Nb₃Ta₂W₃ [Immm] by r2SCAN → B0 227 GPa
Ta₄VW₅ [P4/mmm] by PBEsol → B0 263 GPa